Within SevenNet-0 (machine-learned potential), Ga7AlN5As3 (#156) is found to have a volume of 15.8 A^3/atom.
Within SCAN+rVV10, GaAl2N3 (#186) is found to have a volume of 10.7 A^3/atom.
CsRbSbF5 (#38) was studied in PBEsol, where its volume equals 20.3 A^3/atom.
Within GFN1-xTB (tight binding), InGa6P7 (#44) (+0.8% biaxial strain in the (001) plane) is found to have a volume of 23.0 A^3/atom.